DFT results

monoclinic GaRuO₄ (111̄) surface (space group P2₁/c) by r2SCAN → ionisation energy 7.01 eV
CuV2O6 (space group P-1) by HSEsol (remark: the magnetic order is undecided) → magnetic moment 0.11 μB per atom